compound, symmetry, method, enthalpy of formation [eV per atom], experiment
delafossite CuScO2, R-3m, r2SCAN meta-GGA, -2.60, -
rhombohedral SrHgS₂, R-3m, HSEsol, -1.26, -
monoclinic Mg₅VO₆, C2/m, HSE06 hybrid DFT, -2.75, -
Ho₃Al₅O₁₂ garnet, -, HSE06 hybrid DFT, -3.43, -
orthorhombic Y₂SbS, Pnma, GGA-PBEsol, -1.65, -
LaNi2SbAs, P4/nmm, r2SCAN meta-GGA, -0.85, -
chalcopyrite AgGaSe₂, -, r2SCANh, -0.59, "formation enthalpy -239.4 kJ/mol (298 K, EMF)"
Ta4NbSi3, I4/mcm, r2SCAN meta-GGA, -0.63, -